Computed values

Crystal  Case  Method  Remark  Result
bare anatase TiO2(101)  surface Ti atom (bonded to 5 O, and to N of the adsorbate; 0.6 Å below the adsorbate-free surface's top heavy atom) beside intact adsorbed SiMe3(NMe2), coverage 0.86 per nm²  r2SCAN ΔSCF on r2SCAN+rVV10 geometries  its lab check passed, but had no case like this; less sure, as electrons probably drifted into a level that the hole pulls down; less sure for a transition metal in a compound  ΔBE(Ti 2p3/2) vs. the substrate peak -0.06 eV; Ti 2p3/2 final-state shift vs. the substrate line 0.01 eV
bare TiN(100) surface  surface Ti atom (bonded to 5 N, and to F of the adsorbate; 0.1 Å below the adsorbate-free surface's top heavy atom; one of 4 alike) beside intact adsorbed TaF5, at a coverage of 0.86/nm²  PBEsol ΔSCF on r2SCAN+rVV10 geometries  its lab check passed, but had no case like this  ΔBE(Ti 2p3/2) vs. the substrate peak 0.09 eV
bare C54-TiSi2(001)  surface Ti atom (bonded to H and 8 Si; level with the adsorbate-free surface's top heavy atom) beside intact adsorbed SiH(NMe2)3, coverage 0.64 per nm²  r2SCAN ΔSCF on r2SCAN+rVV10 geometries  its lab check passed, but had no case like this; the thin slab distorts; the surface is metastable, as it has a lower form  ΔBE(Ti 2p3/2) vs. the substrate peak 0.47 eV; initial-state term of ΔE_B(Ti 2p3/2) relative to the substrate line 0.82 eV; Ti 2p3/2 final-state shift vs. the substrate line -0.35 eV